First-principles data

crystal, symmetry, system, functional, remark, result
α-cristobalite SiO2(101) with 4.9 single silanols per nm², -, "Hf atom (in C6H16HfN2; bonded to 2 N, and to 2 O of the surface) of the adsorbed product of the step O-Hf(NEtMe)3* + H → O-Hf(NEtMe)2* + HNEtMe (earlier: Hf(NEtMe)4 binds at O-H and loses NEtMe as HNEtMe), coverage 0.61 per nm²", r²SCAN on r²SCAN+rVV10 geometries, the product may have lower forms, "Bader atomic charge q(Hf) in the electronic ground state 1.97 e; QTAIM charge of Hf in the presence of the core hole, including the hole's charge 2.13 e; site-resolved Hf spin moment in the electronic ground state 0.90 Bohr magnetons; Hf atomic spin moment (core-hole state) 1.17 Bohr magnetons; adsorbate's uptake of Bader electrons in response to core ionisation (overstates the charge transfer) 0.29"
bare Mo(110) substrate, -, "ordered monolayer of the thiol C8H18S (R-SH → RS* + ½ H2, R = octyl), coverage 3.58 molecules nm⁻², 1 per surface cell", rev-vdW-DF2, not checked against measurements, SAM formation energy per molecule vs the unfunctionalized surface and gas-phase precursor (negative if exothermic) -3.14 eV; reaction energy per unit area relative to the uncoated surface and gas-phase molecules (negative = favorable) -11.2 eV/nm²; work function of the surface without the monolayer 4.83 eV
"GaN(0001), with OH on three in four of the top Ga atoms and H2O on the rest, after replacing 1.0 OH per nm² by Cl", -, "reaction OH(surface) + HCl(g) → Cl(surface) + H2O(g), 1.05 nm² cell", r²SCAN+rVV10, not checked against measurements; the polar slab has an unscreened field; the starting surface has a lower form, mean energy change of the reaction on going from zero to this coverage -0.66 eV
N_O in amorphous In-Ga-Zn-O (In:Ga:Zn = 2:1:2), -, average over sites, HSE06, "a learned potential made the glass; not checked against measurements, and a related check on crystals missed; a single hole may be bound too weakly", effective U of the defect -0.15 eV
alpha-alumina, R-3c, "H_i–Ge_Al center, global-minimum configuration found for each charge state", r²SCAN, not checked against measurements, "min eig(Pij), elastic dipole tensor, q = -2, EF − E_VBM = 0 (positive for expansion) 14.6 eV; second-largest principal value of the elastic dipole tensor Pij at q = -2 with the Fermi level at the valence band edge (positive sign for expansion) 38.0 eV; largest elastic dipole eigenvalue at charge -2, Fermi energy at the valence-band maximum (positive if the lattice expands) 38.0 eV"
Ru, P63/mmc, "free-standing 0.64 nm thick (0001) film, 3 atomic layers, with 7.9 Cl atoms/nm² adsorbed in an ordered layer on the top face", RPBE on rescaled r²SCAN geometries, not checked against measurements; the adsorbed atoms are so close that they probably repel and overlap, "E_ads per Cl atom (vs. ½ Cl2, negative = exothermic, ZPE excluded) -1.23 eV"
Σ17 (334)[1-10] symmetric tilt grain boundary in rock-salt TiN, -, -, PBEsol + Landauer transport, the same calculation in r2SCAN missed its lab check on pure metals' clean boundaries, RA 0.887 fΩ m²; average reflection probability R 53.8 %; Landauer conductance per unit cross-sectional area 0.6066 ×10¹⁵ S/m²
Mo adatom on a free-standing 1H-TaS2 monolayer with a V_S2 column vacancy (top and bottom S of the same column missing), -, where the atom settles on the sheet, rev-vdW-DF2, -, Bader charge on the Mo atom 0.14 e; Hirshfeld moment on Mo 0.25 Bohr magnetons; N↑ − N↓ 0.57 Bohr magnetons; shortest Mo-S distance 2.43 Å; shortest Mo-Ta distance 2.50 Å
gas-phase dissociative electron attachment e⁻ + InMe(NMe2)2 → InMe(NMe2) + NMe2⁻, -, -, PBE0-D3(BJ)//ωB97X-D3(BJ), not checked against measurements, 0 K thermochemical limit for the reaction 1.92 eV
bare Cu(111), -, "H2O adsorbed on a full inhibitor layer of iodoethane (bound by EtI → C2H5* + I*; 2.7 per nm²), 1.48 nm² cell", RPBE//r²SCAN+rVV10, r2SCAN+rVV10 missed its lab check on layers' densities and losses, "adsorption energy of the intact molecule, negative when bound 0.54 eV"
ordered Sc0.125Al0.875N, Cm, "Sb_Al, chemically ordered alloy, 2a site, 4 N neighbors, mean bond length 1.91 Å", DD-RSH-CAM, -, (2+/0) CTL above the VBM 3.57 eV; (2+/0) CTL below the CBM 2.45 eV
"a-InGaZnO4 (low density, 5.24 g/cc)", -, "In atom (bonded to 5 O and 1 H; to 5 O without the defect; 2.17 Å from the defect) at an O vacancy holding two H (charge 0; as two H on metals; the missing O was bonded to 2 In and 2 Zn; nearest metals Zn at 2.1 Å, In at 2.2 Å, Zn at 2.6 Å, In at 3.2 Å and Ga at 3.4 Å)", HSE06 on r²SCAN geometries, "such values missed their lab check, which had only other elements; a learned potential made the glass; includes a lasting rearrangement of the glass; the sign means little, as η is near 1", QCC C_Q for In-115 -215 MHz